Computed values

[r2SCAN molecular dynamics] initially clean asymmetric-dimer Ge(100)-p(2×2) with Br added to a coverage of 12.5 × 10¹⁴ atoms/cm², recoil ejection of GeBr2 from the surface, GeBr₂ group with 2 Ge–Ge bonds to the solid and its Ge at 1.57 Å below the outermost atom, launched as a whole with 3.29 eV along the outward normal, 1.28 nm² surface cell, T = 0 K, single trajectory: rise of the GeBr2 (at 33.32 fs) = 0.530 Å, rise of the GeBr2 (at 68.79 fs) = 1.01 Å, rise of the GeBr2 (at 116.79 fs) = 1.51 Å, rise of the GeBr2 (at 176.79 fs) = 2.01 Å, rise of the GeBr2 (at 248.79 fs) = 2.52 Å, rise of the GeBr2 (at 326.79 fs) = 3.03 Å
[HSE06+D3(BJ)] O vacancy near the interface between amorphous Al₂O₃ and monolayer MoS₂, Al₂O₃ on top, interface 2, depth 2.6 Å into a-Al₂O₃, 3 aluminum neighbors (remark: one site in one model; a nearby site is lower; a lower state of another sort isn't counted; not converged with the cell's size; a lower structure may be missing; this method missed its lab check; includes rebonding): vertical level above valence band of monolayer MoS2 (charge +1 to +2) = -0.01 eV, relaxation energy after the vertical transition (charge +1 to +2) = 1.75 eV, mass-weighted displacement ΔQ between the charge states (+2/+1) = 6.8 amu^½ Å
[rev-vdW-DF2] CH₃CH₂I on the (110) surface of molybdenum precovered with 5.3 iodine atoms per nm², 1.12 nm² of surface per periodic cell: shortest bond from adsorbate I to surface Mo = 2.79 Å, longest C-H bond length within the adsorbate = 1.10 Å, C-C bond length within the adsorbate = 1.51 Å, C-I bond length within the adsorbate = 2.24 Å
[rev-vdW-DF2] bare ruthenium (0001) substrate, band of the skeletal bend at N bonded to two C and two Ru (mixed with the rock of CH3 bonded to N; symmetric Ru-N stretch of N bonded to two C and two Ru; the higher in wavenumber of 2 such; one mode per cell) at the reacting site after the step SiMe3* → SiMe2* + Me* (earlier: SiMe3(NMe2) dissociates at its bond to NMe2), cell covering 1.0 square nanometres (remark: such values missed their lab check in r2SCAN+rVV10; the product may have lower forms): harmonic wavenumber = 506 cm-1